Computed values

[LAK ΔSCF on r2SCAN geometries] a-InGaZnO (In:Ga:Zn = 2:1:3), Zn atom (neighbours O at 1.93, 2.03, 2.09 and 2.09 Å; H at 1.74 Å; nearest metal Zn at 3.04 Å; 1.74 Å from the defect) at interstitial H (charge -1; as H on metal; nearest metals Zn at 1.7 Å, In at 1.8 Å, Zn at 2.7 Å, Zn at 2.8 Å and Zn at 3.0 Å) (remark: not checked against measurements; a learned potential made the glass; usually not the lowest form at this charge; includes a lasting rearrangement of the glass; without the cell's charged background, about 0.2 eV higher per unit of positive charge): core-level Zn 2p binding-energy shift (relative to its element's mean in the defect-free film) = -0.58 eV